DFT results

| Crystal | Space group | System | Theory | Remark | Total hafnium spin population [electrons] | Total manganese spin population [electrons] | Total oxygen spin population [electrons] |
|---|---|---|---|---|---|---|---|
| monoclinic HfO2 | P21/c | Mn on Hf's site, charge +1, spin 2, about C1 symmetry | DD-PBE0 on HSE06 geometries | the ground state is unsure | -0.01 | 3.00 | 1.00 |